DFT results

According to r²SCAN+rVV10, the reaction AsH3(g) → AsH2* + H* (dissociative adsorption; AsH2 goes to the Ga atom and H to the As atom) at two bonded surface atoms (bare Ga and bare As) on clean (110) surface of GaAs strained in-plane by −1.5% (lateral cell area of 1.31 nm²) has a transition-state interatomic distance of the As–Ga bond made in the reaction of 2.59 Å, a transition-state interatomic distance of the H–As bond made in the reaction of 1.86 Å, a d(As–H) at the TS (bond cleaved) of 2.04 Å and a lower limit of the transition-state imaginary frequency of 622 cm^-1.